{"formula": "CFN", "sg": "Imm2", "xc": "DFT (LDA)", "remark": "doubtful", "E_f [eV per atom]": -0.10}
{"formula": "Cd4SSb2", "sg": "I4/mmm", "xc": "PET-OMAD-S (machine-learned potential)", "E_f [eV per atom]": 0.10}
{"formula": "IrPd3Y2", "sg": "R-3m", "xc": "hybrid DFT (HSE06)", "E_f [eV per atom]": -0.86}
{"formula": "Au4MgTi", "sg": "Cmmm", "xc": "r2SCAN+SOC", "E_f [eV per atom]": -0.54}